Crystal; Space group; Functional; Enthalpy of formation [eV per atom]
orthorhombic Ti₂Ru₅Ir; Amm2; DFT (PBEsol); -0.29